First-principles data

crystal  functional  remark  Allen-Feldman thermal conductivity at 300 K [W/mK]  thermal diffusivity (300 K) [mm²/s]
non-crystalline Si–K–O (29.4 at.% Si, 7.8 at.% K and 62.8 at.% O)  r2SCAN+rVV10  a learned potential made the glass; this method failed its lab check; its conductivities tend to be low  0.789  0.469
non-crystalline AsSe (atomic ratio As:Se = 9:91)  r2SCAN+rVV10  a learned potential made the glass; this method failed its lab check; its conductivities tend to be low  0.130  0.101
amorphous Hf51Sr30Zr19 oxide  r2SCAN+rVV10  a learned potential made the glass; this method failed its lab check; its conductivities tend to be low  0.716  0.315
non-crystalline Si–Al–B–O (18.8 at.% Si, 12.7 at.% Al, 4.7 at.% B and 63.8 at.% O)  r2SCAN+rVV10  a learned potential made the glass; this method failed its lab check; its conductivities tend to be low  0.880  0.485
non-crystalline GeSbTe (atomic ratio Ge:Sb:Te = 8:39:53)  r2SCAN+rVV10  a learned potential made the glass; this method failed its lab check; its conductivities tend to be low  0.160  0.136
amorphous Si86Zr14 oxynitride with 56% N  r2SCAN+rVV10  a learned potential made the glass; this method failed its lab check; its conductivities tend to be low  1.01  0.510
non-crystalline Ta–Hf–O (21.2 at.% Ta, 8.6 at.% Hf and 70.2 at.% O)  r2SCAN+rVV10  a learned potential made the glass; this method failed its lab check; its conductivities tend to be low  0.708  0.309
non-crystalline Pb–O–Ga (27.3 at.% Pb, 54.5 at.% O and 18.2 at.% Ga)  r2SCAN+rVV10  a learned potential made the glass; this method failed its lab check; its conductivities tend to be low  0.352  0.185
amorphous Sb21Si18S61  r2SCAN+rVV10  a learned potential made the glass; this method failed its lab check; its conductivities tend to be low  0.163  0.128
non-crystalline SiC$_{0.435}$N$_{0.739}$ (density 2.736 g/cm³)  r2SCAN+rVV10  a learned potential made the glass; the glass is under strong stress; this method failed its lab check; its conductivities tend to be low  1.35  0.672
non-crystalline Al–Zr–K–B–O (20.2 at.% Al, 8.2 at.% Zr, 7 at.% K, 5.8 at.% B and 58.8 at.% O)  r2SCAN+rVV10  a learned potential made the glass; this method failed its lab check; its conductivities tend to be low  0.792  0.381
non-crystalline GeSiSe (atomic ratio Ge:Si:Se = 14:23:63)  r2SCAN+rVV10  a learned potential made the glass; this method failed its lab check; its conductivities tend to be low  0.157  0.128
amorphous Ga50Zn50 oxide  r2SCAN+rVV10  a learned potential made the glass; this method failed its lab check; its conductivities tend to be low  0.798  0.304
non-crystalline Zr–Y–O–N (19.8 at.% Zr, 16.9 at.% Y, 60.2 at.% O and 3.2 at.% N)  r2SCAN+rVV10  a learned potential made the glass; this method failed its lab check; its conductivities tend to be low  0.953  0.402
non-crystalline Al–Lu–Ti–O (21.9 at.% Al, 12.9 at.% Lu, 4.3 at.% Ti and 60.9 at.% O)  r2SCAN+rVV10  a learned potential made the glass; this method failed its lab check; its conductivities tend to be low  0.880  0.361
non-crystalline Si–Al–P–O (18.5 at.% Si, 10.6 at.% Al, 5.1 at.% P and 65.8 at.% O)  r2SCAN+rVV10  a learned potential made the glass; this method failed its lab check; its conductivities tend to be low  0.905  0.518
non-crystalline GeAsSe (atomic ratio Ge:As:Se = 18:27:55)  r2SCAN+rVV10  a learned potential made the glass; this method failed its lab check; its conductivities tend to be low  0.145  0.109
non-crystalline Zr–Sr–Al–La–O–N (19.5 at.% Zr, 14.3 at.% Sr, 7.4 at.% Al, 2.2 at.% La, 35.2 at.% O and 21.6 at.% N)  r2SCAN+rVV10  a learned potential made the glass; this method failed its lab check; its conductivities tend to be low  0.727  0.352
non-crystalline In–Al–Ga–Si–O (20.9 at.% In, 11.9 at.% Al, 4.3 at.% Ga, 2.4 at.% Si and 60.5 at.% O)  r2SCAN+rVV10  a learned potential made the glass; this method failed its lab check; its conductivities tend to be low  0.784  0.319
non-crystalline Ta–Hf–O (25.8 at.% Ta, 3.2 at.% Hf and 71 at.% O)  r2SCAN+rVV10  a learned potential made the glass; this method failed its lab check; its conductivities tend to be low  0.651  0.296
non-crystalline GeSiAsSe (atomic ratio Ge:Si:As:Se = 16:7:9:68)  r2SCAN+rVV10  a learned potential made the glass; this method failed its lab check; its conductivities tend to be low  0.135  0.108
amorphous Si78Al22 oxynitride with 64% N  r2SCAN+rVV10  a learned potential made the glass; this method failed its lab check; its conductivities tend to be low  1.26  0.610
amorphous Si50P26B24 oxide  r2SCAN+rVV10  a learned potential made the glass; the cells have voids; this method failed its lab check; its conductivities tend to be low  0.761  0.447
non-crystalline Zr–Ti–O (21.7 at.% Zr, 11.7 at.% Ti and 66.7 at.% O)  r2SCAN+rVV10  a learned potential made the glass; this method failed its lab check; its conductivities tend to be low  1.07  0.417
non-crystalline Ta–Si–O (26.8 at.% Ta, 2 at.% Si and 71.1 at.% O)  r2SCAN+rVV10  a learned potential made the glass; this method failed its lab check; its conductivities tend to be low  0.624  0.295
non-crystalline Zr–Si–Hf–O (23 at.% Zr, 8.3 at.% Si, 2 at.% Hf and 66.7 at.% O)  r2SCAN+rVV10  a learned potential made the glass; this method failed its lab check; its conductivities tend to be low  0.919  0.383
non-crystalline Si–Mg–Sr–O (20.9 at.% Si, 12.3 at.% Mg, 6.3 at.% Sr and 60.5 at.% O)  r2SCAN+rVV10  a learned potential made the glass; this method failed its lab check; its conductivities tend to be low  0.832  0.403
amorphous Hf60Lu40 oxynitride with 50% N  r2SCAN+rVV10  a learned potential made the glass; this method failed its lab check; its conductivities tend to be low  0.736  0.316
non-crystalline Zr–Ta–Nb–Ti–O (17.2 at.% Zr, 9.7 at.% Ta, 2.2 at.% Nb, 2.2 at.% Ti and 68.7 at.% O)  r2SCAN+rVV10  a learned potential made the glass; this method failed its lab check; its conductivities tend to be low  0.892  0.369
amorphous Al52Ta18Ti17Si13 oxide  r2SCAN+rVV10  a learned potential made the glass; this method failed its lab check; its conductivities tend to be low  0.982  0.419
non-crystalline GeSiSe (atomic ratio Ge:Si:Se = 50:14:36)  r2SCAN+rVV10  a learned potential made the glass; this method failed its lab check; its conductivities tend to be low  0.238  0.157
non-crystalline Si–Hf–Y–O (16.2 at.% Si, 11.1 at.% Hf, 7.3 at.% Y and 65.5 at.% O)  r2SCAN+rVV10  a learned potential made the glass; this method failed its lab check; its conductivities tend to be low  0.665  0.311